Computed values

r2SCAN+rVV10 gives one CO2 molecule in amorphous SiO2 of ordinary density, built by bond switching (at one cell's lowest site, centred 2.85 Å from the nearest atom of the undisturbed glass, closest contact C to O 2.87 Å, at rest) (remark: the glass is a bond-switching model) a net Bader charge on the molecule of -0.02 e, a largest bond distance within the molecule of 1.170 Å, a largest atomic displacement u$_{max}$ (glass atoms only) of 0.08 Å and a strain energy of the glass network of 0.01 eV.
r2SCAN+rVV10 predicts that one N2 molecule in porous organosilicate glass (SiCOH) with two methyl groups to three Si (modelled as Si27C18O45H54) (at one cell's lowest site, centred 2.7 Å from the nearest atom of the undisturbed glass, closest contact N to H 2.78 Å, at rest) (remark: the glass is a bond-switching model) has a net Bader charge on the molecule of -0.01 e, an intramolecular bond length of 1.112 Å, a largest atomic displacement u$_{max}$ (glass atoms only) of 0.17 Å and a strain energy of the glass network of 0.01 eV.
r2SCAN+rVV10 predicts that one H2O molecule in glassy phosphosilicate network of composition Si$_{32}$P$_4$O$_{74}$ with 0.125 P atoms per Si (at one cell's bottleneck, in a ring of 9 Si, 2 P and 11 O atoms, centred 1.54 Å from the nearest atom of the undisturbed glass, closest contact H to O 1.61 Å, at the transition state) (remark: the glass is a bond-switching model) has a net Bader charge on the molecule of -0.01 e, a largest bond distance within the molecule of 0.980 Å, a largest atomic displacement u$_{max}$ (glass atoms only) of 1.01 Å and a strain energy of the glass network of 0.59 eV.